At the r²SCAN+rVV10 level, the Ti5Si(100) surface (Cmmm) (7.8 Å thick) shows a mean density of states in a window of roughly ±0.2 eV centred on EF of 1.193 states/eV per atom.

According to DFT-r2SCAN, a P-on-Sb substitution (P(Sb)) (site 1 of 5) in Ga5Al2As2Sb5 (P1) (1 in every 10 substituted) has a lattice parameter along the a axis of 4.225 Å, a b lattice parameter of 5.934 Å, a c of 15.24 Å, a ⟨dNN⟩ (dopant site, 4-fold coordination) of 2.423 Å and a volumetric strain based on volume per atom of -2.464 %.

According to DFT-r2SCAN, a Ru-on-Al substitution (Ru(Al)) in 211 MAX phase Nb2AlC (1 in every 8 substituted) has a mean density of states in a window of roughly ±0.4 eV centred on EF of 0.422 states/eV per atom.

At the HSE06+D3 level, a 2D form of Si2Te2I (P-1) (2-layer) shows a cleavage energy Ecl of 0.13 J m⁻².